Calculated properties

Crystal	Theory	Remark	Standard deviation over sites of the Fermi level, counted upwards from the conduction band minimum, at which the ion takes two electrons and parts into a neutral O vacancy and a distant ion (charge +1) [eV]
fluorine-on-oxygen substitutional defect in amorphous indium-gallium-zinc oxide (In:Ga:Zn molar ratio of 2:1:1)	HISS	a learned potential made the glass; not checked against measurements	0.13